{"formula": "wurtz-kesterite Ag2ZnSiS4", "case": "+1.5% axial strain in the [010] direction", "xc": "SCAN0", "calculated smallest direct gap [eV]": 3.985, "measured": "unstrained Ag2ZnSiS4 (monoclinic, Pc): band gap = 3.28 eV (direct)"}
{"formula": "GeBi2S2Te2", "sg": "Imm2", "case": "at 2 GPa", "xc": "DFT (PBEsol)", "volume [Å³ per atom]": 27.6}